DFT results

[GGA-PBE] Hf3SiO8 [C2/m, no. 12] (remark: doubtful): volume = 11.6 Å³/atom